Calculated properties

Calculations on InGaO3 (space group Cm, monoclinic) (ε_[010] = -3%, uniaxial) with GGA-PBEsol yield a conduction-band effective mass of 0.18 m_e. Calculations on LiNiTaO4 (space group C2, monoclinic) with PBE+U yield a heat of formation of -2.51 eV/atom. With r2SCAN+D3(BJ)-ATM, we obtain for CO2 (space group P4_2/mnm, tetragonal) an energy relative to the P6222 phase of 820.4 meV atom⁻¹. With GGA-PBEsol, we obtain for TiTaC2 (space group R-3m) a cell volume per atom of 10.5 Å^3/atom. Calculations on CdZn3Te4 (space group P-43m, cubic) with GGA-PBEsol yield an isotropic Poisson ratio (VRH) of 0.313, a longitudinal acoustic velocity (polycrystalline average) of 3.601 km/s, a polycrystalline transverse sound velocity of 1.878 km/s and a Debye characteristic temperature from elastic data of 202.6 K. With HSE03, we obtain for wurtzite CdO (space group P63mc) a calculated bandgap energy of 0.90 eV. Measurements on CdO (Fm-3m) find an optical gap of 2.5 eV (direct). Calculations on Cs2MoNaF6 (space group Fm-3m, cubic) (biaxial ε∥ = -2.4%, (111) plane) with HSE06@PBE yield a total magnetic moment per atom of 0.30 μ_B/atom. With PET-OMat-S (machine-learned potential), we obtain for LiBiCl6 (space group R-3) (-1% uniaxial strain along [0001]) a lowest q = 0 optical phonon frequency ν_opt (minus sign if imaginary) of 26.56 1/cm.